HSE06 on r²SCAN geometries run on NbB₂ [P6/mmm], interstitial cobalt diffusion (remark: not checked against measurements; a hybrid on so coarse a k-mesh is unreliable in a metal) finished: migration barrier within the (001) plane = 2.28 eV
RPBE run on Si adatom on Mo/Si-terminated A15 Mo3Si(211), most stable bulk-truncated termination (remark: the same calculation in r2SCAN missed its lab check on pure metals' adatoms; a lower path may exist; this ideal face wouldn't be stable in equilibrium) finished: migration barrier parallel to [01-1] = 1.47 eV
RPBE on r²SCAN geometries run on TiSi₂ [Fddd], interstitial gold diffusion, cell setting with a < b < c (remark: not checked against measurements) finished: Em along [110] = 0.83 eV, migration barrier in all three dimensions = 0.92 eV, dissolution energy of Au at the rate-limiting saddle point (reference: bulk gold) = 4.06 eV
PBEsol on r²SCAN geometries run on Nb2N [P-31m], Mo migration by the interstitial mechanism (remark: not checked against measurements; a lower, disordered structure isn't counted) finished: migration barrier within the (001) plane = 1.28 eV, migration barrier in all three dimensions = 1.47 eV, dissolution energy of Mo at the rate-limiting saddle point (reference: bulk molybdenum) = 7.99 eV
GGA-PBEsol run on fcc Ir [Fm-3m], diffusion of the Cr_Ir-Vac_Ir complex, path: the lowest for long-range travel finished: migration barrier Em = 2.52 eV
RPBE run on Al adatom on Al-terminated A15 Mo3Al(111), most stable bulk-truncated termination (remark: the same calculation in r2SCAN missed its lab check on pure metals' adatoms; uses lower magnetic states in which it wasn't relaxed; this ideal face wouldn't be stable in equilibrium) finished: diffusion barrier Em = 1.15 eV
GGA-PBEsol run on Si adatom on the mixed Ca/Si-terminated CaSi(001) surface (CrB structure), surface reconstruction not considered (remark: the same calculation in r2SCAN missed its lab check on pure metals' adatoms; a lower path may exist; this ideal face wouldn't be stable in equilibrium) finished: migration energy barrier transverse to [100] = 1.59 eV
optB86b-vdW on r²SCAN geometries run on NbN [P-6m2], Al migration by the interstitial mechanism (remark: not checked against measurements) finished: migration barrier within the (001) plane = 2.97 eV, upper limit on the migration energy for diffusion in all three dimensions = 3.88 eV, dissolution energy of Al at the rate-limiting saddle point (reference: bulk aluminum) = 10.59 eV
r²SCAN run on diffusion of the pair of substitutional Si and a vacancy on Ti sites along the Σ3 (111)[1-10] symmetric tilt grain boundary in rock-salt TiN (remark: not checked against measurements) finished: Em along [1-10] = 3.53 eV, Em along [11-2] = 3.53 eV, migration barrier along the easiest direction, referenced to bulk = -0.17 eV, migration barrier in the easiest direction minus the bulk's, plus the segregation energy = -0.04 eV
GGA-PBEsol run on hexagonal La₂O₃, interstitial fluorine diffusion, path: the lowest for long-range travel within one plane, charge -1 (remark: not checked against measurements) finished: migration barrier Em = 1.24 eV, migration volume (positive if pressure raises the barrier) = 22.1 Å^3, rate of change of the diffusion barrier with equibiaxial tensile strain in the (001) plane = 111 meV/%, lowest (signed) strain coefficient of the migration energy among orientations, under uniaxial tension along [100] = 4 meV/%, highest change in migration barrier per unit tensile strain over all orientations, uniaxial stress along [100] = 58 meV/%
optB86b-vdW on r²SCAN geometries run on Mo [Im-3m], vacancy-mediated iron diffusion, substituting for Mo, as a complex with a vacant Mo site (remark: not checked against measurements) finished: migration barrier in all three dimensions = 1.03 eV, energy of the highest solute–vacancy exchange transition state above the lowest-energy solute–vacancy pair = 0.75 eV, binding energy of the solute–vacancy pair (positive values mean binding) = 0.05 eV
r²SCAN run on diffusion of interstitial Rh along the Σ3(112)[1-10] symmetric tilt grain boundary of RhAl with the CsCl structure (remark: not checked against measurements) finished: Em along [1-10] = 0.71 eV, Em along [11-1] = 1.34 eV, migration barrier along the easiest direction, referenced to bulk = 0.16 eV, migration barrier in the easiest direction minus the bulk's, plus the segregation energy = -2.55 eV
GGA-PBEsol run on B1 ZrN, interstitial helium diffusion, path: the lowest for long-range travel (remark: not checked against measurements) finished: migration barrier Em = 1.05 eV, migration volume (positive if pressure raises the barrier) = 2.5 Å^3, minimum ∂Em/∂ε_biax over orientations, (001) plane, tensile strain positive = -210 meV/%, strain derivative of the migration barrier for biaxial strain in the (001) plane (tensile positive), maximum over orientations = 5 meV/%, lowest (signed) strain coefficient of the migration energy among orientations, under uniaxial tension along [100] = -88 meV/%, highest change in migration barrier per unit tensile strain over all orientations, uniaxial stress along [100] = 92 meV/%
RPBE on r²SCAN geometries run on Ta₂N [P-31m], vacancy-mediated titanium diffusion, substituting for Ta, as a complex with a vacant Ta site (remark: not checked against measurements; activation energies built on it missed their lab check) finished: migration barrier within the (001) plane = 3.38 eV, upper limit on the migration energy for diffusion in all three dimensions = 3.99 eV, energy of the highest solute–vacancy exchange transition state above the lowest-energy solute–vacancy pair = 3.33 eV
r²SCAN run on cubic Sc₂O₃, diffusion of the Cl_O-Vac_O complex, path: the lowest for long-range travel, charge +3 (remark: not checked against measurements) finished: migration barrier Em = 2.14 eV
r²SCAN run on anatase (TiO₂), interstitial chlorine diffusion, path: the lowest for long-range travel within one plane, charge -1 (remark: not checked against measurements) finished: migration barrier Em = 0.59 eV
HSE06 run on cubic diamond (C), interstitial bromine diffusion, path: the lowest for long-range travel, charge +1 finished: migration barrier Em = 5.57 eV
RPBE run on Ti adatom on the Al-terminated (103) surface of tetragonal Al₃Ti (Strukturbericht D0_22), most stable bulk-truncated termination (remark: the same calculation in r2SCAN missed its lab check on pure metals' adatoms; its lowest form is Ti on Al's site plus Al adatom; a lower path may exist; uses lower magnetic states in which it wasn't relaxed; this ideal face wouldn't be stable in equilibrium) finished: migration energy barrier transverse to [010] = 1.77 eV, sum of formation and migration energies for diffusion across [010], stoichiometric composition at 300 °C = 2.64 eV, migration energy perpendicular to [010] referenced to the lowest metastable state on the path = 1.27 eV
r²SCAN run on diamond-cubic Ge [Fd-3m], W migration by the interstitial mechanism, path: the lowest for long-range travel, charge 0 (remark: a change of spin could lower the barrier) finished: migration barrier Em = 0.61 eV
RPBE run on silicon monovacancy on the mixed palladium–silicon termination of Fe₂P-type Pd₂Si(11-21), as-cleaved surface cell kept, top atoms shifted to the lowest minimum found (remark: the same calculation in r2SCAN missed its lab check on pure metals' adatoms; may depend on the cell's size; may not be converged with the cell's size; the crystal distorts easily, so it may depend on the cell) finished: migration energy barrier transverse to [11-2] = 1.75 eV, sum of formation and migration energies for diffusion across [11-2], stoichiometric composition at 300 °C = 2.45 eV
r²SCAN run on AlRu [Pm-3m], vacancy-mediated titanium diffusion, substituting for Al, as a complex with a vacant Al site (remark: not checked against measurements; activation energies built on it missed their lab check) finished: migration barrier in all three dimensions = 3.57 eV, energy of the highest solute–vacancy exchange transition state above the lowest-energy solute–vacancy pair = 3.57 eV
HSE06 run on wurtzite GaN, interstitial titanium diffusion, path: the lowest for long-range travel within one plane, charge +3 (remark: not checked against measurements) finished: migration barrier Em = 2.01 eV, migration volume (positive if pressure raises the barrier) = 3.8 Å^3
HSE06 run on diffusion of the pair of substitutional Cr and a vacancy on Al sites along the (01-12) twin boundary in corundum Al2O3, charge -3 (remark: not checked against measurements; no finite-size charge correction) finished: Em along [2-1-10] = 1.64 eV, Em along [01-1-1] = 2.28 eV, migration barrier along the easiest direction, referenced to bulk = -1.34 eV
r²SCAN run on Au [Fm-3m], diffusion of the Pd_Au-Vac_Au complex, path: the lowest for long-range travel finished: migration barrier Em = 0.96 eV
GGA-PBEsol run on 3C-SiC [F-43m], interstitial helium diffusion, path: the lowest for long-range travel, charge 0 (remark: not checked against measurements) finished: migration barrier Em = 1.49 eV, migration volume (positive if pressure raises the barrier) = 1.8 Å^3, rate of change of the diffusion barrier with equibiaxial tensile strain in the (001) plane = -32 meV/%, lowest (signed) strain coefficient of the migration energy among orientations, under uniaxial tension along [110] = -56 meV/%, highest change in migration barrier per unit tensile strain over all orientations, uniaxial stress along [110] = 22 meV/%
RPBE on r²SCAN geometries run on NiSi [Pnma], W migration by the interstitial mechanism, axes b < a < c (remark: not checked against measurements) finished: Em along [010] = 2.93 eV, migration barrier within the (001) plane = 2.94 eV, upper limit on the migration energy for diffusion in all three dimensions = 3.23 eV, dissolution energy of W at the rate-limiting saddle point (reference: bulk tungsten) = 5.29 eV, energy of the true interstitial relative to the lowest-energy configuration, in which it occupies a host site = 2.28 eV, activation energy for migration as a true interstitial, with no stop on a host atom's site = 0.86 eV
RPBE on r²SCAN geometries run on Ru [P6₃/mmc], vacancy-mediated aluminum diffusion, substituting for Ru, as a complex with a vacant Ru site (remark: not checked against measurements) finished: migration barrier in all three dimensions = 1.94 eV, energy of the highest solute–vacancy exchange transition state above the lowest-energy solute–vacancy pair = 0.81 eV, binding energy of the solute–vacancy pair (positive values mean binding) = 0.22 eV
rev-vdW-DF2 run on diffusion of the Al vacancy along the coincidence interface of Al3Sc(111) with two sheets of graphene, surface cell ratio 3:16, relative rotation 30°, residual graphene strain 1.8% / 1.8% (remark: the same calculation in r2SCAN missed its lab check; an idealized interface) finished: Em along [10-1] = 1.09 eV, Em along [-12-1] = 1.09 eV, migration barrier along the easiest direction, referenced to bulk = 0.18 eV, migration barrier in the easiest direction minus the bulk's, plus the segregation energy = 0.04 eV
r²SCAN run on Al5W [P6322], W on Al's site paired with one Al vacancy (remark: this method missed its lab check on diffusion in compounds; a lower path may exist) finished: activation energy for migration within the ab plane = 1.98 eV, activation energy for diffusion in the basal plane (formation + migration), stoichiometric crystal at 300 °C = 4.99 eV, diffusion barrier within the basal plane with the lowest metastable state along the pathway as the energy zero = 1.48 eV, Em along c = 2.33 eV, Q∥c (formation plus migration), stoichiometric crystal at 300 °C = 5.34 eV, migration barrier along the c axis relative to the lowest metastable state on the path = 1.83 eV
optB86b-vdW on r²SCAN geometries run on Ti [P6₃/mmc], vacancy-mediated molybdenum diffusion, substituting for Ti, as a complex with a vacant Ti site (remark: not checked against measurements; a lower path may be missing) finished: migration barrier in all three dimensions = 0.35 eV, energy of the highest solute–vacancy exchange transition state above the lowest-energy solute–vacancy pair = 0.37 eV
RPBE run on Si vacancy on the Si/Ti-terminated (010) surface of FeB-type TiSi, surface reconstruction not considered (remark: the same calculation in r2SCAN missed its lab check on pure metals' adatoms; uses lower magnetic states in which it wasn't relaxed; this ideal face wouldn't be stable in equilibrium) finished: migration barrier parallel to [001] = 2.19 eV, Q∥ (E_f + Em) for diffusion parallel to [001], stoichiometric crystal at 300 °C = 3.49 eV, migration energy barrier transverse to [001] = 1.00 eV, sum of formation and migration energies for diffusion across [001], stoichiometric composition at 300 °C = 2.30 eV
RPBE on r²SCAN geometries run on WSi2 [I4/mmm], Ag migration by the vacancy mechanism, on Si's site, paired with a vacancy of Si (remark: not checked against measurements; activation energies built on it missed their lab check) finished: migration barrier within the (001) plane = 0.61 eV, upper limit on the migration energy for diffusion in all three dimensions = 1.61 eV, energy of the highest solute–vacancy exchange transition state above the lowest-energy solute–vacancy pair = 0.38 eV